Simulation summary

* La2CoNiSi4 in Amm2: DFT-r2SCAN Fermi-level density of states 0.44 per eV per atom